Calculated properties

formula, space group, functional, result
WBr2F, C2/m, r2SCAN+rVV10, volume 22.8 Å³/atom
MnFe, No. 221, r²SCAN, energy of formation 0.13 eV/atom